| formula | case | method | remark | result |
|---|---|---|---|---|
| bare Ru(0001) | reaction Ta(NMe2)5 → C10H29N5Ta* + H* (by C-H scission; Ta(NMe2)5 = pentakis(dimethylamido)tantalum) at a full inhibitor layer of butanethiol (bound by BuSH → C4H9S* + ½ H2; 5.7 per nm²), 1.57 nm² cell, gas at 10 Pa | transition-state theory on r2SCAN+rVV10 | not checked against measurements; a surface atom is drawn up, over an unknown barrier; from a constrained structure, not a true saddle; with estimated vibrations | Arrhenius activation energy of the reaction from the adsorbed state at 250 °C 6.25 eV; log10(A / s⁻¹) for the reaction from the adsorbed state at 250 °C 9.6; log10 of the first-order rate constant for reaction of the adsorbed species, in s⁻¹, at 250 °C -50.6; log10 of the reactive sticking probability at 250 °C -64.7 |
| cyclo[CCH(O)CH2CH2CCHCH2CH2] adsorbed on Ir(111) | - | rev-vdW-DF2 | - | net charge of the adsorbed species by Bader analysis -0.68 e; Δφ on adsorption at 1.03 nm² per adsorbate -1.21 eV; largest harmonic frequency of the adsorbed species 2998 cm-1 |